Q: What does r2SCAN on HSE06 geometries give for Y on Zr's site in monoclinic ZrO2 (space group P21/c) (charge +1, spin 1, about C1 symmetry, nucleus: O with 3 Zr at 2.09 to 2.40 Å and 1 O at 2.26 Å, 2.68 Å from the atom with the most spin) (remark: a lower, rearranged state exists; in a test radical the isotropic part was over 25% off the all-electron value)?
A: The isotropic ¹⁷O hyperfine constant A$_{iso}$ is -45.4 MHz and the ¹⁷O anisotropic HFCC A$_{aniso}$ (A∥ = A$_{iso}$ + 2A_aniso) is -32.7 MHz.

Q: What does PBEsol on HSE06 geometries give for the Ti-F pair ($\mathrm{Ti_{Hf}}$–$\mathrm{F_{O}}$) in o-HfO$_2$ (space group #29) (charge 0, spin 1/2, on the O site with 3 Hf at a mean 2.10 Å, about C1 symmetry, nucleus: O with 1 Ti at 2.09 Å and 3 Hf at 2.11 to 2.21 Å, 2.09 Å from the atom with the most spin) (remark: the electron may be partly the host's own)?
A: The isotropic ¹⁷O hyperfine constant A$_{iso}$ is 2.59 MHz, the ¹⁷O anisotropic HFCC A$_{aniso}$ (A∥ = A$_{iso}$ + 2A_aniso) is -1.57 MHz, the ¹⁷O quadrupole coupling constant is -1.15 MHz and the Voronoi spin population of the atom is 0.005 electrons.

Q: What does DFT-HSE06 give for the vacancy-N pair ($\mathrm{V_{Al}}$–$\mathrm{N_{O}}$) in θ-Al$_2$O$_3$ (space group #12) (charge -1, spin 1/2, on the Al site with 4 O at a mean 1.77 Å and the O site with 3 Al at a mean 1.79 Å, about C1 symmetry, nucleus: O with 4 Al at 1.90 to 1.95 Å, 2.59 Å from the atom with the most spin) (remark: this charge is never the stable one)?
A: The isotropic ¹⁷O hyperfine constant A$_{iso}$ is -9.02 MHz, the ¹⁷O anisotropic HFCC A$_{aniso}$ (A∥ = A$_{iso}$ + 2A_aniso) is -3.38 MHz, the ¹⁷O quadrupole coupling constant is 2.74 MHz, the η$_{EFG}$ is 0.64, the Voronoi spin population of the atom is 0.018 electrons and the s-projected spin magnetization within the atom's PAW sphere is 0.001 electrons.

Q: What does PBEsol on HSE06 geometries give for F on O's site next to Ti on Hf's site in HfZrO4 (space group Pc) (polar orthorhombic phase, Hf and Zr in alternate (001) planes, charge +2, spin 1/2, on the O site with 1 Hf and 2 Zr at a mean 2.11 Å, about C1 symmetry, nucleus: O with 1 Ti at 1.88 Å, 1 Zr at 2.28 Å and 1 Hf at 2.53 Å, 2.22 Å from the atom with the most spin)?
A: The isotropic ¹⁷O hyperfine constant A$_{iso}$ is -31.8 MHz, the ¹⁷O anisotropic HFCC A$_{aniso}$ (A∥ = A$_{iso}$ + 2A_aniso) is -57.6 MHz, the ¹⁷O quadrupole coupling constant is -5.07 MHz and the Voronoi spin population of the atom is 0.378 electrons.

Q: What does PBEsol on HSE06 geometries give for S on O's site next to Zr on Si's site in α-quartz SiO2 (space group P3221) (charge +3, spin 1/2, about C1 symmetry, nucleus: O with 1 S at 1.58 Å and 1 Si at 1.74 Å, 1.58 Å from the atom with the most spin)?
A: The isotropic ¹⁷O hyperfine constant A$_{iso}$ is -9.63 MHz, the ¹⁷O anisotropic HFCC A$_{aniso}$ (A∥ = A$_{iso}$ + 2A_aniso) is -31.0 MHz, the ¹⁷O quadrupole coupling constant is -9.03 MHz and the Voronoi spin population of the atom is 0.179 electrons.